Calculated properties

1. N-vacancy–2H complex near the interface of a Si3N4 overlayer on the polar GaN faces, d = 6.0 Å into GaN, interface 2: N-polar GaN(000-1)/Si3N4: HSE06 (remark: one site in one model; a metastable level; its depth differs with its charge; this method missed its lab check) Et − Ev (+3/+2), GaN 2.33 eV, Et − Ev (+2/+1), GaN 1.30 eV
2. gallium vacancy in the vicinity of the interface between a pseudomorphic Al0.5Ga0.5N layer and GaN(0001), 6.2 Å into the GaN from interface 1 (Ga-face (0001) GaN against Al0.5Ga0.5N), site bonded to 4 N: r²SCAN (remark: one site in one model; a metastable level in HSE06; the defect moves or rebonds away from this site; the same calculation in HSE06 missed its lab check) Et − Ev (+3/+2), GaN 0.35 eV
3. oxygen vacancy near the HfO2/GaN(0001) interface, interface 2, GaN (000-1) (N face)/amorphous HfO2, d = 3.5 Å into the HfO2, site bonded to 4 Hf atoms: HISS (remark: one site in one model; one charge is only metastable; the glass itself may hold the carrier; includes a wider rearrangement of the stack; a nearby site is lower; a lower state of another sort isn't counted; not converged with the cell's size; a lower structure may be missing; the same calculation in HSE06 missed its lab check) Et − Ev (+2/0), GaN 4.60 eV
4. (V_O + 2H) defect near the interface of Al2O3 with the GaN(0001) substrate, 4.8 Å inside the a-Al2O3 layer, measured from interface 1 with the Ga-face (0001) of GaN: r²SCAN (remark: one site in one model; one charge is only metastable; the passivant doesn't stay bonded at the defect; the same calculation in HSE06 missed its lab check) Et − Ev (+3/+2), GaN -1.22 eV
5. a Ga vacancy near the interface of SiO2 on GaN(1-100), 3.4 Å into the GaN from interface 2, at a site bonded to 4 N: HISS (remark: one site in one model; a metastable level in HSE06; the defect moves or rebonds away from this site; the same calculation in HSE06 missed its lab check) Et − Ev (+3/0), GaN 1.12 eV
6. oxygen vacancy near the Al2SiO5/GaN(0001) interface, GaN(000-1) N-face/amorphous Al2SiO5, interface 2, 1.5 Å into the Al2SiO5, site with 2 Al + 1 Si nearest neighbours: HSE06 (remark: one site in one model; one charge is only metastable; the defect moves or rebonds away from this site; its rebonding leaves an atom further out short of a bond; a lower structure may be missing; this method missed its lab check) Et − Ev (+2/+1), GaN 4.49 eV, energy from the +2/+1 defect transition level up to the GaN CBM -1.28 eV, thermodynamic charge-state transition energy (+2/+1) measured from the valence band top of amorphous Al2SiO5 5.41 eV, (+2/+1) charge transition level below the CBM of amorphous Al2SiO5 0.30 eV, Et − Ev (+2/0), GaN 3.28 eV, energy from the +2/0 defect transition level up to the GaN CBM -0.07 eV
7. Al vacancy near the pseudomorphic Al0.25Ga0.75N/GaN(0001) interface, d = 1.6 Å from interface 1 into Al0.25Ga0.75N, the Ga face (0001) of GaN against Al0.25Ga0.75N, 4-fold N coordination: HISS (remark: one site in one model; a metastable level in HSE06; the defect moves or rebonds away from this site; the same calculation in HSE06 missed its lab check) Et − Ev (+3/+2), GaN 1.61 eV